- MgCoF5 (C2/c): vdW-DF2 (remark: not the ground state) largest local spin magnetic moment μ_spin 3.115 Bohr magnetons
- intermetallic WMo2Cr(1 1 0) surface (F-43m), 4.3-Å-thick slab: PBEsol+SOC (remark: doubtful) largest local spin magnetic moment μ_spin 0.291 Bohr magnetons